magnesium hafnium zirconium oxide (Mg2HfZrO6) (space group R3, no. 146), (01-15)-oriented surface by r²SCAN -> surface formation energy 1.33 J m⁻²
Co-Ga compound CoGa5 (space group I4/mcm, no. 140) by r²SCAN -> volume per atom 15.6 Å^3/atom
rutile vanadium dioxide by r2SCAN+U -> calculated lowest direct bandgap 0.66 eV
sulfur (space group C2, no. 5) by rev-vdW-DF2 -> net spin moment 0.00 Bohr magnetons per atom
potassium cobalt nitride (KCo2N2) (space group I4/mcm, no. 140) by r²SCAN -> volume per atom 16.9 Å^3/atom
aluminum vanadium sulfide (Al2V2S5) (space group R-3m, no. 166) by r2SCAN+rVV10 -> volumetric mass density 3.06 g/cc, formation energy ΔE_cp relative to the most competing phases 44 meV per atom, cohesion energy 4.89 eV atom⁻¹
Sr2RhSe3F (space group Pc, no. 7) by r²SCAN -> heat of formation -2.03 eV atom⁻¹
Mn4Ga3Ge (space group P4/mmm) by r²SCAN -> volumetric mass density 7.34 g/cc, formation energy ΔE_cp relative to the most competing phases 28 meV per atom, cohesion energy 3.35 eV atom⁻¹, total density of states (TDOS) at E_F 0.37 per eV per atom
FeBeSi2 (space group Fm-3m), (331) surface, no spin by r²SCAN (remark: perhaps lowered by a distortion) -> surface formation energy 0.06 J m⁻²
V-In-Sn compound V9InSn2 (space group P4/mmm, no. 123), (110)-oriented surface by r²SCAN -> E_vac − E_F 4.53 eV
lithium hexafluoroaluminate (space group R3, no. 146) by r2SCAN0 -> calculated lowest direct bandgap 12.53 eV, volumetric mass density 2.99 g/cc, formation energy ΔE_cp relative to the most competing phases -19 meV per atom
Hf-Ti compound HfTi (space group Pm-3m, no. 221) by GGA-PBEsol -> volumetric mass density 9.85 g/cc, formation energy ΔE_cp relative to the most competing phases 138 meV per atom, total density of states (TDOS) at E_F 1.94 per eV per atom